With DFT (r2SCAN), we obtain for monoclinic LiBaB<sub>3</sub>S<sub>6</sub> (space group Cc) an energy of formation of -1.1 eV/atom.

Calculations on rhombohedral BaMg<sub>3</sub>(CO<sub>3</sub>)<sub>4</sub> (space group R32) with DFT (r2SCAN) yield an energy of formation of -2.2 eV/atom.

Calculations on tetragonal GeV<sub>4</sub>S<sub>8</sub> (space group I-4m2) with DFT (r2SCAN) yield an energy of formation of -1.0 eV/atom.

With DFT (r2SCAN), we obtain for PbFCl-type NdSeF an energy of formation of -3.2 eV/atom.